PBEsol run on CaZnOSe [P6₃mc] finished: elastic tensor component C13 = 42.72 GPa, elastic tensor component C33 = 92.64 GPa, elastic tensor component C44 = 28.94 GPa, isotropic Poisson ratio (VRH) = 0.298, longitudinal sound velocity vl (polycrystalline) = 4.916 km/s, isotropic aggregate VS = 2.637 km/s
WC run on La₂InGa [Fm-3m] finished: electronic DOS in a window of about ±0.2 eV centered on the Fermi energy = 0.635 states/eV per atom, mean Fermi velocity ⟨vF⟩ = 3.564 10⁵ m/s
HSE06+D3(BJ) run on ZrS2 [R-3m], +3% biaxial strain in the (0001) plane finished: computed minimum direct band gap = 2.233 eV
r2SCAN run on Rb₂AuCuSe₂ [C2/m] finished: density = 4.750 g cm⁻³, mean NN distance = 2.706 Å, length of lattice vector a = 15.28 Å, cell length b = 5.126 Å, lattice constant c = 5.261 Å, β angle of the conventional unit cell = 91.12 degrees
HISS run on Ti₃WZn₂ [P4/mmm], using the Ti₃WAl₂ cell parameters finished: electronic DOS in a window of about ±0.2 eV centered on the Fermi energy = 0.536 states/eV per atom
vdW-DF-cx run on Hf₂N₂S [P-3m1], uniaxial ε_[0001] = +2.25%, ε⊥ = 0 finished: strain energy = 5.902 meV/atom, σ (uniaxial, tension positive) = 5.902 GPa
GFN1-xTB (tight binding) run on SiN2 [Pa-3], -1% uniaxial strain along [111] finished: strain energy = 1.525 meV/atom, σ (uniaxial, tension positive) = -6.356 GPa
MS2 run on Ti2Ga [P63/mmc] finished: electronic DOS in a window of about ±0.2 eV centered on the Fermi energy = 1.095 states/eV per atom
r2SCAN+rVV10 run on SnTi₂Te₆ [C2/m] finished: softest optical mode frequency at q = 0 (negative if unstable) = 39.77 cm⁻¹
PBEsol run on AlIn₃P₄ [P-43m], uniaxial ε_[111] = -3%, ε⊥ = 0 finished: softest optical mode frequency at q = 0 (negative if unstable) = 59.43 cm⁻¹
PBEsol run on BaEu₄Cd [P4/mmm] finished: ΔHf = -0.11 eV per atom
HSE06 run on TiSi₅C₆ [P3m1] finished: computed minimum direct band gap = 2.314 eV, hole conductivity effective mass (directional harmonic mean) = 0.727 m_0
PBEsol run on LaSc₅O₉ [Cm] finished: highest phonon frequency at q = 0 for the cell used in the calculation = 663.7 cm⁻¹
LDA run on PdIn [P6₃/mmc] finished: electronic DOS in a window of about ±0.2 eV centered on the Fermi energy = 0.355 states/eV per atom
PBEsol run on KInSTe [Cc] finished: static dielectric constant κ = 10.2
HISS run on V₄CuGa [Cmmm] finished: V/N = 13.2 Å3/atom
PBEsol run on HgO [R3m], using the CdO cell parameters (remark: without LO-TO splitting) finished: highest optical phonon frequency at Γ = 393 cm⁻¹
TPSS run on Ir₂CuAgAl₄ [C222] (remark: doubtful: it includes the strain energy of another functional's geometry) finished: ΔHf = -0.60 eV per atom
rev-vdW-DF2 run on ZrAu₂Ga [Fm-3m], using the ZrCu₂Ga cell parameters finished: electronic DOS in a window of about ±0.2 eV centered on the Fermi energy = 0.297 states/eV per atom
PBEsol run on BaCu₃O₄ [Cmmm], +4.5% uniaxial strain parallel to [001] (remark: doubtful) finished: strain energy = 5.243 meV/atom, σ (uniaxial, tension positive) = 2.550 GPa
LDA run on GeSi3 [P-4m2], +0.8% uniaxial strain along [100] finished: V/N = 20.5 Å3/atom
PBEsol run on Mg₂ZnO₃ [Immm] (remark: without LO-TO splitting) finished: highest optical phonon frequency at Γ = 488 cm⁻¹
r2SCAN run on CdHg₄S₂Se₃ [R3m] finished: ΔHf = -0.35 eV per atom
PBEsol run on La₃Hf₂ScGa₆ [Cmmm] (remark: doubtful: it relaxed to a cell whose proportions differ from the given one's by over 8%) finished: V/N = 21.4 Å3/atom